Computed values

At the r2SCAN with independent particles and HSE06's gap, at long wavelengths level, Sb4B2O9 (space group P21, monoclinic) (gap: HSE06, wavelength: 589, thickness: 500) shows a n(0) (IPA) of 1.67 and an IPA birefringence Δn(0) in the static limit of 0.153.

At the r2SCAN with independent particles and HSE06's gap, at long wavelengths level, GdAu3O6 (space group P-3m1, trigonal) (gap: HSE06, wavelength: 589, thickness: 500) shows a n(0) (IPA) of 2.33 and an IPA birefringence Δn(0) in the static limit of 0.340.

According to r2SCAN with independent particles and HSE06's gap, at long wavelengths, La2Ti2O5S2 (space group I4/mmm, tetragonal) (gap: HSE06, wavelength: 589, thickness: 500) has a n(0) (IPA) of 2.39 and an IPA birefringence Δn(0) in the static limit of 0.003.

At the r2SCAN+U with independent particles and HSE06's gap, at long wavelengths level, Fe5O6 (space group P21) (gap: HSE06, wavelength: 589, thickness: 30) shows a n(0) (IPA) of 2.44 and an IPA birefringence Δn(0) in the static limit of 0.261.